With r2SCAN+U, we obtain for Ti5IrO12 in I41md a shear modulus of elasticity of 99 GPa and a Young's modulus of elasticity of 260 GPa.
With r2SCAN+rVV10, we obtain for the (310) surface of Sb3Te2S2 in C2/m a surface energy of 0.22 J/m².
Calculations on the (20-1) surface of Sm4Be2Al2O11 in C2 with r2SCAN meta-GGA (remark: 4f levels left out) yield a VBM depth below vacuum of 5.08 eV.
Calculations on tetragonal BaCuO2 (barium cuprate) in P4_2/mmc with r2SCAN+U yield an average volume per atom of 15.1 Å^3/atom.
Calculations on tetragonal Ba3Ge4S in I4/mcm with HSE06 hybrid DFT yield a calculated energy gap of 0.88 eV.
Calculations on the (110) surface of Ni3Mn3V4O16 in C2 with r2SCAN+U yield a surface energy of 0.93 J/m².
With r2SCAN meta-GGA, we obtain for triclinic NaSi13C12H9 in P1 a shear modulus of elasticity of 36 GPa and a Young's modulus of elasticity of 88 GPa.
With the study of doping limits (r2SCAN, against HSE06's band edges), we obtain for cubic Au3Tb3Sb4 in I-43d an n-type Fermi-level limit below EC of -0.21 eV and a p-type pinning energy relative to the VBM of -0.34 eV.
With r2SCAN meta-GGA, we obtain for hexagonal Ni2GeAs in P-6m2 a shear modulus of elasticity of 57 GPa and a Young's modulus of elasticity of 152 GPa.
Calculations on HgTiO3 in P21/c with r2SCAN meta-GGA yield a shear modulus of elasticity of 25 GPa and a Young's modulus of elasticity of 63 GPa.
Calculations on triclinic Al2Si2O7 in P-1 with r2SCAN meta-GGA yield a bulk modulus K of 264 GPa.
With r2SCAN meta-GGA, we obtain for hexagonal NiYSi in P6_3/mmc (ISPIN = 1) an E_form of -0.82 eV atom⁻¹.